First-principles data

At the r²SCAN+rVV10 level, Tl2BaTe2 (space group P-3m1) shows a density of 6.64 g/cm^3, a ΔE vs. competing phases of 50 meV/atom and an energy of cohesion of 3.39 eV/atom. According to r2SCAN, the (20-21) facet of Co3Ni (space group No. 194) has a surface energy of 2.57 J/m². According to r2SCAN, HoTiSi (space group No. 129) has a modulus of rigidity (G) of 61 GPa and a Young's modulus E of 151 GPa. At the AFQMC on cohesion (with the RPA's size correction) level, LiAlTe2 (space group No. 122) shows an AFQMC atomization energy per atom of 3.38 eV/atom and a relative correlation contribution to the cohesive energy of 37 %. According to r2SCAN, CoAl6 (space group No. 63) has a ΔHf of -0.16 eV/atom. According to r2SCAN, the (102) facet of Sm2Ru5Ga9 (space group No. 139) has a surface energy of 1.65 J/m². At the r2SCAN level, the (131) facet of Ta3Al2Si4 (space group No. 5) shows a surface energy of 2.17 J/m². According to r2SCAN, alpha-ZnAl2S4 has a bulk elastic modulus of 95 GPa. According to G0W0 with the Wannier-Mott model (from r²SCAN), ordered Ba1.5Sr1.5BiN (space group No. 194) has a lowest direct exciton energy (G0W0+BSE) of 1.48 eV. According to PBEsol, Cu9S5 (space group No. 166) has a ΔHf of -0.12 eV/atom. At the G0W0 with spin-orbit coupling level, ordered MgSe0.8S0.2 (space group No. 166) shows a theoretical electronic band gap of 3.49 eV. According to r2SCAN, the (210) facet of TiP2 (space group No. 62) has an electron work function of 4.45 eV.